First-principles data

Compound & Space group & Case & Functional & Remark & Result \\
\hline
C2H2 adsorbed on Co/Si-terminated CoSi2(110) & - & - & optB88-vdW//rev-vdW-DF2 & the same calculation in rev-vdW-DF2 missed its lab check & surface binding energy of the adsorbate, E$_{b}$ (negative if bound) -2.56 eV; energy of formation from CH$_{4}$(g) and H$_{2}$(g) 1.87 eV \\
HfO2 & Pca21 & W on Hf's site, net spin 2 μB at charge -2 and 1 μB at charge -3 & HISS & one charge is never the lowest (negative U); this method missed its lab check & (3-/2-) level relative to the valence band maximum 5.97 eV; (3-/2-) level's depth below the conduction band minimum 1.00 eV \\
bromellite (BeO) & - & (Li$_{Be}$ + H$_{i}$) complex, charge 0, atom: Be with 4 O at 1.62 to 1.72 Å and 1 Li at 2.16 Å, 2.2 Å from the defect & r²SCAN ΔSCF & such values missed their lab check, which had only other elements; functionals differ on Be's initial-state shifts & initial-state component of the beryllium 1s XPS chemical shift, referenced to the defect-free host -0.08 eV; screening contribution to the Be 1s binding-energy shift with respect to the pristine crystal -0.03 eV \\
isolated Na adatom on the clean p(2×2) buckled-dimer Si(100) surface & - & - & transition-state theory on HSE06//r²SCAN+rVV10 with r²SCAN+rVV10's prefactor & the same calculation in r2SCAN+rVV10 missed its lab check on barriers; probably depends on the cell's size; the prefactor is assumed, and may be tenfold off & surface-diffusion hop rate per path, lowest-barrier direction, 25 °C 1.9e+09 s⁻¹; surface-diffusion hop rate per path, lowest-barrier direction, 100 °C 7.1e+09 s⁻¹; surface-diffusion hop rate per path, lowest-barrier direction, 250 °C 3.1e+10 s⁻¹ \\
4H-SiC(0001), with one H on each top Si atom & - & etch step (*C)Si(OH)3 + H2O(g) → *CH + Si(OH)4(g) (H2O breaking the last Si-C back bond; once the site has reacted with 2 H2O), 0.98 nm² cell & RPBE//r²SCAN+rVV10 & not checked against measurements; may include the relief of strain in an etched pit; on the hexagonally stacked one of this polytype's two terraces & reaction energy ΔE$_{r}$ (free reactants → free products) -3.67 eV; relative energy of the adsorbed product state (separated reactants = 0) -3.53 eV; desorption energy E$_{des}$ of the volatile product -0.14 eV \\
(101) face of α-cristobalite (SiO$_{2}$) bearing 4.9 single silanols (≡Si–OH) per square nanometre & - & reaction O-AlMe(OH)* + H2O → O-Al(OH)2* + CH4 (co-reactant's ligand exchange; following O-H* + AlMe3 → O-AlMe2* + CH4 and then O-AlMe2* + H2O → O-AlMe(OH)* + CH4; the grafted Al is bonded to one O and one OH of the surface), lateral cell size 1.63 nm² & r²SCAN+rVV10 & - & ε$_{HOMO}$ of the starting slab relative to the vacuum level -7.00 eV; slab LUMO energy relative to vacuum before the reaction step -1.47 eV; change in outward dipole moment per cell from the initial surface to the transition state 0.02 e Å \\
gas-phase reaction Ru(CO)4(PEt3) → Ru(CO)4 + PEt3 & - & - & a collision-limit estimate on r²SCAN-D4//PBE0-D3(BJ) & not checked against measurements & upper-bound log10 k(p→∞) at 200 °C, with k in s⁻¹ -2.3; upper-bound log10 k(p→∞) at 300 °C, with k in s⁻¹ 1.6; upper-bound log10 k(p→∞) at 400 °C, with k in s⁻¹ 4.3 \\
Si$_{2}$H$_{6}$(ad) → 2 SiH$_{3}$(ad) on Mo(110) ((CH$_{3}$)$_{3}$CN precoverage: 1.7 nm⁻²) & - & lateral cell area: 1.75 nm² & harmonic transition-state theory on rev-vdW-DF2 & this method missed its lab check on clean surfaces' barriers; the path may rise further; only an estimate, as no saddle converged; further bonds break past the saddle & log10 of the reactive sticking probability at 300 °C, assuming no blocking by the layer -6.1 \\
aqueous conversion of [La(C10H12N2O8)(H2O)3]⁻ (roughly capped square antiprismatic, singlet, ligand bound by 2 amine N and 4 carboxyl O) to [La(C10H12N2O8)(H2O)]⁻ (pentagonal bipyramidal, singlet, ligand bound by 2 amine N and 4 carboxyl O) & - & balanced by liquid water; ligand, in any protonation state: ethylenediaminetetraacetate & ωB97M-V/SMD//B3LYP-D4 with no outer waters & not checked against measurements & standard-state Gibbs free energy change (25 °C) -11.2 kJ mol⁻¹ \\
TiAlN$_{2}$ & I4$_{1}$/amd & diffusion of interstitial P, minimum-energy state with P replacing and expelling an N atom, at the highest saddle for diffusion within the (001) plane, 2 N and 1 Al around P, displaced host Al & r2SCAN meta-GGA & - & P Bader charge 0.47 e; P Bader volume 10.8 Å3 \\
amorphous In-Zn oxide (In:Zn = 1:1) & - & mean spectrum of 8 random O atoms, defect-free, quenched sample 5, 1 eV broadening, energy scale calibrated to ZnO's measured peak & LAK with a full core hole on r²SCAN geometries & such values missed their lab check; a learned potential made the glass & O K-edge absorption onset at a cross section of 0.25 Mb 531.59 eV; absorption-weighted mean photon energy ⟨E⟩ at the O K edge from 528 to 548 eV 538.18 eV; O K-edge NEXAFS peak position (1st of 2) 533.6 eV; energy of the 2nd of 2 peaks in the O K-edge XANES 537.7 eV \\
clean InP(110) surface & - & O atom (bonded to H and C) of intact adsorbed HCOOH, at a coverage of 0.68/nm² & r²SCAN on r²SCAN+rVV10 geometries & - & ground-state Bader charge of O -1.21 e \\